Calculations on vacancy-mediated Fe diffusion in AlIr in Pm$\bar{3}$m, #221 (Al-site substitutional–vacancy pair, vacancy also on the Al site) with DFT-r2SCAN (remark: not checked against measurements; the ideal crystal is unstable in this method) yield an impurity–vacancy binding energy (positive if attractive) of -0.05 eV.

With G0W0@ωB97X-D3(BJ)//ωB97X-D3(BJ), we obtain for gaseous Sr(C5Me5) (name: (pentamethylcyclopentadienyl)strontium) (remark: not checked against measurements) an ionisation energy of occupied level 1, counted from the highest, degenerate levels grouped of 5.1 eV, an ionisation energy of occupied level 2, counted from the highest, degenerate levels grouped of 7.4 eV, an ionisation energy of occupied level 3, counted from the highest, degenerate levels grouped of 11.2 eV, an ionisation energy of occupied level 4, counted from the highest, degenerate levels grouped of 11.3 eV, an ionisation energy of occupied level 5, counted from the highest, degenerate levels grouped of 12.1 eV and an ionisation energy of occupied level 6, counted from the highest, degenerate levels grouped of 13.2 eV.

With HISS, we obtain for a Si vacancy near the interface of HfO2 on Si(001) (1.7 Å into the Si from interface 1, the upper (001) face of Si against HfO2, at a site bonded to 4 Si) (remark: one site in one model; one charge is only metastable; the defect moves or rebonds away from this site; includes a wider rearrangement of the stack; the carrier is trapped on other atoms nearby; the same calculation in HSE06 missed its lab check) a (-1/-2) charge transition level above the Si VBM of 1.69 eV.

With DFT-r2SCAN, we obtain for a freestanding 0.67 nm (0001) film of rhenium in P6$_3$/mmc, #194 (3-layer slab) a relaxed interlayer distance between layers 1 and 2 from the top of 2.157 Å and a relaxed interlayer distance between layers 2 and 3 from the top of 2.157 Å.

Calculations on Al$_\text{Ga}$-Vac$_\text{Ga}$ in wurtzite gallium nitride (charge -3, C1 symmetry, local vibrational mode: the 3rd highest of 5 found about its light atoms, in a phonon gap) with DFT-r2SCAN yield a polar angle θ of the displacement relative to c (defect Al) of 73 °.

With HISS, we obtain for Al-site In near the a-Al$_2$O$_3$/a-InGa$_3$Zn$_2$O$_8$ interface (2.3 Å from interface 2 in a-Al$_2$O$_3$, coordinated by 4 O) (remark: one site in one model; involves a charge at which the stack's own anions bond to each other; the same calculation in HSE06 missed its lab check) a +2/0 CTL referenced to the VBM of amorphous InGa$_3$Zn$_2$O$_8$ of 1.72 eV.

Calculations on the Ga$_\text{P}$ defect in zinc blende indium phosphide in F$\bar{4}$3m, #216 (charge 0, spin 1, about C3v symmetry, nucleus: Ga with 4 In at 2.54 to 2.69 Å, part of the defect and with the most spin) with DFT-HSE06 (remark: the ground state is unsure; the isotropic part lacks core polarization) yield a gallium-69 hyperfine parameter along the principal axis of weakest coupling of -45.7 MHz, an intermediate-magnitude principal value of the ⁶⁹Ga hyperfine tensor of -45.7 MHz and a ⁶⁹Ga A-tensor eigenvalue of largest magnitude of -179 MHz.

Calculations on the Pt$_\text{Ge}$ defect in alpha-quartz germanium dioxide (using elemental reference phases for the atomic chemical potentials) with DFT-HSE06 (remark: a hybrid suits this metal reservoir poorly; not checked against measurements) yield a formation energy (E$_F$ = E$_g$/2) of 7.24 eV, a q minimizing the formation energy E$_f$(q) at E$_F$ = E$_g$/2 above the VBM of 0.00 e, a formation energy in the +3 charge state with the Fermi level at the valence band maximum of 3.36 eV, a formation energy in the +2 charge state with the Fermi level at the valence band maximum of 3.97 eV, a formation energy in the +1 charge state with the Fermi level at the valence band maximum of 5.38 eV and a formation energy in the 0 charge state with the Fermi level at the valence band maximum of 7.24 eV.

Calculations on the reaction 1/2 Br2(g) → Br(surface) on Ag(111) + 3.5 Br/nm² (adsorbed on the bare surface) (lateral cell area of 0.86 nm²) with rev-vdW-DF2//r2SCAN+rVV10 (remark: r2SCAN+rVV10 missed its lab check) yield an average reaction energy from zero to this coverage of -1.62 eV and a coverage-averaged reaction energy, 1.2 nm⁻² → this coverage of -1.64 eV.

With DFT-HSE06, we obtain for Mg$_\text{Si}$-Si$_\text{N}$ in β-silicon nitride in P6$_3$/m, #176 (at the N site with 3 Si neighbors (average distance 1.73 Å), spin moment 1 μB in the +2 charge state and 0 μB in the +1 charge state, with the +2 charge state in a metastable structure) a mass-weighted structural difference ΔQ = (Σ m$_i$ ΔR_i²)^½ between charge states +2 and +1 of 1.76 amu^½ Å and a largest atomic displacement between the +2 and +1 charge states of 0.23 Å.

With r2SCAN + one-dimensional multiphonon theory with HSE06 coupling, we obtain for a vacancy of F in CaF2 in Fm-3m (net spin 0 μB at charge +1 and 1 μB at charge 0) (remark: from an extrapolated curve; near or past the s-wave limit, so it only shows fast capture; such values missed their lab check badly, and real capture can be far faster) an electron capture cross-section σ$_n$ at 300 K via direct multiphonon emission, defect charge q = +1 before capture of 2.2e-12 cm².

Calculations on gaseous Si(OMe)3(dmp) (name: (3-dimethylaminopropyl)trimethoxysilane) with r2SCAN-D4//ωB97X-D3(BJ) (remark: not checked against measurements) yield a vertical ionization energy of 7.62 eV and an adiabatic ionization energy (AIE) of 6.91 eV.

Calculations on the Fe$_\text{Hf}$ defect in hafnon (hafnium silicate) (charge 0, spin 3, about C1 symmetry, nucleus: Fe with 6 O at 1.99 to 2.14 Å, part of the defect and with the most spin) with PBEsol on HSE06 geometries (remark: transition-metal guests' couplings missed their lab check; the ground state is unsure; not a gapped ground state in this method; the orbital term is left out, and may be large) yield an isotropic hyperfine constant a of iron-57 of -14.8 MHz and a ⁵⁷Fe dipolar hyperfine parameter A$_{dip}$ (A∥ = A$_{iso}$ + 2A_dip) of 0.19 MHz.

With DD-PBE0 on HSE06 geometries, we obtain for W on Zr's site in monoclinic ZrO2 in P21/c (charge 0, spin 1, about C1 symmetry, nucleus: W with 7 O at 2.02 to 2.20 Å, part of the defect and with the most spin) (remark: transition-metal guests' couplings missed their lab check; much of the isotropic part may be the PAW potential's error; the PAW potential made test molecules' isotropic parts too large; the orbital term is left out, and may be large; the isotropic part lacks core polarization) an isotropic hyperfine parameter a for ¹⁸³W of -191 MHz.

Calculations on the reaction O-H* + In(acac)3 → O-In(acac)2* + Hacac (first ligand exchange) on wurtzite-phase ZnO(0001) ALD starting surface with 5.6 bridging hydroxyls (OH) per nm² (1.08 nm² slab cell) with r2SCAN+rVV10 (remark: not checked against measurements; the polar slab has an unscreened field) yield an energy of reaction between isolated reactants and isolated products of -0.70 eV, an overall reaction energy at the best site found, separated reactants to separated products of -0.86 eV, an energy of reaction from isolated reactants to adsorbed products, before any product desorbs of -1.91 eV and a desorption energy E$_{des}$ (gaseous product) of 1.21 eV.

With harmonic transition-state theory on rev-vdW-DF2, we obtain for the reaction SiHCl3* → SiCl3* + H* on Si-terminated Mo3Si(110) precovered with 3.0 CO per nm² (1.35 nm² cell) (remark: this method missed its lab check on clean surfaces' barriers; any barrier to entering the layer is left out; may be too fast, as any rise to the separated fragments isn't counted) a log10 of the reactive uptake coefficient at 300 °C, excluding site blocking by the layer of -0.3.

With rev-vdW-DF2//r2SCAN+rVV10, we obtain for O$_3$ adsorbed on clean zinc-blende ZnS(110) (molecularly adsorbed at 0.82 per nm²) (remark: the same calculation in r2SCAN+rVV10 missed its lab check; at best metastable, as a reacted form is lower in r2SCAN+rVV10) an E$_{ad}$ (negative values indicate attraction to the surface) of -0.85 eV.

Calculations on an O atom (bonded to 2 Ga and 1 Zn; to 3 Ga without the defect; 2.61 Å from the defect) at an O vacancy with one H 2.5 Å away (charge -1; as H on metal; the missing O was bonded to 2 Ga and 2 Zn; the metals nearest to the vacant site are Zn at 1.6 Å, Ga at 2.1 Å, Ga at 2.2 Å, Zn at 2.4 Å and Ga at 3.6 Å) in amorphous Ga-Zn mixed oxide with a molar Ga-to-Zn ratio of 2:1 with DFT-r2SCAN (remark: not checked against measurements; a learned potential made the glass; metals trap two of the electrons; without the cell's charged background, about 0.2 eV higher per unit of positive charge; with the core hole its sign may differ) yield an initial-state ΔBE(O 1s) vs. the O mean in the defect-free film of -0.47 eV and a change in the atom's initial-state O 1s binding energy on introducing the defect of 0.06 eV.

Calculations on Cl$_\text{O}$-La$_\text{Al}$ in alpha-alumina in R$\bar{3}$c, #167 (charge 0, spin 1/2, about C1 symmetry, nucleus: Cl with 3 Al at 2.13 to 2.25 Å and 1 La at 2.61 Å, part of the defect, 2.61 Å from the atom with the most spin) with DFT-HSE06 (remark: this charge is never the stable one; the sign means little, as η is near 1) yield a quadrupolar coupling constant C$_Q$ of chlorine-35 of 16.4 MHz and a η of 0.96.

Calculations on the reaction SbH3(g) → SbH2* + H* (dissociative adsorption; SbH2 goes to the Ga atom and H to the Sb atom) at two bonded surface atoms (bare Ga and bare Sb) on GaSb(110) clean surface (1.58 nm² slab cell) with transition-state theory on ωB97M-V//r2SCAN+rVV10 (remark: r2SCAN+rVV10 missed its lab check on barriers) yield a log rate (base 10, s⁻¹ per free site) with the gas at 1 Torr as the initial state, at 400 °C of -1.2, a log rate (base 10, s⁻¹ per free site) with the gas at 1 Torr as the initial state, at 550 °C of -0.4, a log rate (base 10, s⁻¹ per free site) with the gas at 1 Torr as the initial state, at 700 °C of 0.1, a log10(k/s⁻¹) from the adsorbed state at 400 °C of 4.6, a log10(k/s⁻¹) from the adsorbed state at 550 °C of 6.1 and a log10(k/s⁻¹) from the adsorbed state at 700 °C of 7.1.

Calculations on an O atom (bonded to 4 In at 2.15 to 2.33 Å) in amorphous In-Zn mixed oxide with a molar In-to-Zn ratio of 5:1 (quenched sample no. 7, free of defects) with r2SCAN with semicore states (remark: such values missed their lab check; a learned potential made the glass) yield a C_Q(¹⁷O) of -1.98 MHz.

Calculations on one extra Y atom in carbon-doped silicon oxide (SiCOH) with a 1:3 methyl-to-Si ratio (charge q = +1, E$_F$ − E$_{VBM}$ = E$_g$/2, mean of the per-cell minimum-energy sites) with HSE06 on r2SCAN geometries (remark: not checked against measurements; the glass is a bond-switching model) yield a solution energy relative to an isolated Y atom of -5.05 eV.

Calculations on an O atom (neighbours Ga at 1.88 Å (which has 5 O), In at 2.04 Å (5 O), In at 2.18 Å (4 O); 3.87 Å from the defect) at an O vacancy with one H 3.1 Å away (charge -1; as H on metal; the missing O was bonded to 1 In, 1 Ga and 2 Zn; the metals nearest to the vacant site are In at 1.7 Å, In at 2.1 Å, Zn at 2.2 Å, Ga at 2.7 Å and Zn at 3.2 Å) in amorphous multicomponent oxide with In, Ga and Zn cations in a mole ratio of 1:1:2 with HSE06 ΔSCF on r2SCAN geometries (remark: not checked against measurements; a learned potential made the glass; metals trap two of the electrons, and in HSE06 such forms are almost never as stable as charge +1; includes a lasting rearrangement of the glass; without the cell's charged background, about 0.2 eV higher per unit of positive charge) yield a core-electron binding energy shift ΔCEBE of O 1s from the O mean in the defect-free film of -0.45 eV.

With r2SCAN+rVV10, we obtain for lone calcium atom on a free-standing one-layer 1H-MoSe$_2$ membrane with one vacant Se column (two Se atoms missing) (at the transition state for crossing the sheet) a deformation energy of the sheet of 3.84 eV.

Calculations on an O atom (bonded to 3 Ga; 2.49 Å from the defect) at an O vacancy (charge +2; the missing O was bonded to 3 Ga; nearest metals Ga at 1.9 Å, Ga at 2.4 Å, Ga at 2.7 Å, Ga at 3.0 Å and Ga at 3.2 Å) in amorphous Ga2O3 with LAK on r2SCAN geometries (remark: such values missed their lab check; a learned potential made the glass) yield a C_Q(¹⁷O) of 6.40 MHz.

With DFT-HSE06, we obtain for In$_\text{Si}$-Co$_\text{i}$ in diamond cubic silicon (charge 0, spin 1, about C3v symmetry, nucleus: Si with 4 Si at 2.35 to 2.36 Å, 4.51 Å from the atom with the most spin, mean of 3 alike) (remark: the isotropic part lacks core polarization) a ²⁹Si principal hyperfine coupling constant (smallest in magnitude) of -2.98 MHz, a ²⁹Si hyperfine parameter A$_2$ (principal values ordered by magnitude) of -3.12 MHz and a ²⁹Si HF tensor principal value A$_{ii}$ (largest in magnitude) of -4.27 MHz.

With HSE06 (relaxed in HSE06) + transition-state theory with r2SCAN prefactors, we obtain for H at an interstitial site in low-density amorphous InGaZnO$_4$, ρ = 5.53 g cm⁻³ (168-atom supercell, sample 2) (remark: a learned potential made the glass; the activation energy is too high, to judge by measurements) an activation energy of the defect diffusion coefficient, charge +1, 100–400 °C of 1.20 eV and a log10 of the diffusion pre-exponential factor D$_0$ in cm²/s, charge state +1, 100 to 400 °C of -2.1.

Calculations on the reaction Ti(CH3NCH2)(N(CH3)2)* → Ti(N(CH3)2)* + CH3NCH2* on Si/Ti-terminated Ti5Si3(0001) with r2SCAN+rVV10//rev-vdW-DF2 (remark: the same calculation in rev-vdW-DF2 missed its lab check; run without spin, with rev-vdW-DF2's change with spin added; the program warned about an electronic state) yield a transition-state energy relative to the adsorbed reactant of 0.85 eV.

With rev-vdW-DF2, we obtain for Ti(CH3CH(CH3)O)4 adsorbed on Si-terminated C54-TiSi2(111) precovered with 3.3 N(CH3)2 per nm² (simulation cell of 1.82 nm² in the surface plane) a maximum C–C bond distance in the adsorbate of 1.53 Å, a longest Ti–O bond in the adsorbed species of 1.82 Å and an adsorbate C–O bond length of 1.42 Å.

With ωB97X-D3(BJ), we obtain for the transition state of the gas-phase ligand exchange SiHCl3 + BBr3 → SiBrCl3 + BHBr2 (singlet path) a Si···H separation in the bond undergoing cleavage of 1.66 Å, a MBO of the breaking Si–H bond of 0.46, a B···Br separation in the bond undergoing cleavage of 2.04 Å, a MBO of the breaking B–Br bond of 0.90, a r_Si–Br (forming bond) of 2.53 Å and a Mayer bond order of the developing silicon–bromine bond of 0.58.

With transition-state theory with Eckart tunneling on PW6B95-D3(BJ)//ωB97X-D3(BJ) (ωB97X-V for some structures), we obtain for the vapor-phase ligand metathesis of WHBr$_4$ with SiH$_4$ giving WH$_2$Br$_3$ and SiH$_3$Br (remark: not checked against measurements; strong spin-orbit coupling is left out) a log₁₀ of the second-order rate constant (cm³ molecule⁻¹ s⁻¹) in the infinite-pressure limit at 100 °C of -19.9, a log₁₀ of the second-order rate constant (cm³ molecule⁻¹ s⁻¹) in the infinite-pressure limit at 200 °C of -18.5, a log₁₀ of the second-order rate constant (cm³ molecule⁻¹ s⁻¹) in the infinite-pressure limit at 300 °C of -17.6 and a log₁₀ of the second-order rate constant (cm³ molecule⁻¹ s⁻¹) in the infinite-pressure limit at 400 °C of -16.9.

Calculations on O_i close to the Si(001)–Si$_2$N$_2$O boundary (E$_F$ at the VBM of Si, vs. O$_2$ molecules, 0.6 Å into the Si from interface 2, bonded to 2 Si (charge 0) and 2 Si (charge -2)) with DFT-r2SCAN (remark: one site in one model; the defect moves or rebonds away from this site; not checked against measurements) yield an E$_f$ (q = 0) of -3.93 eV and an E$_f$ (q = -1) of -0.15 eV.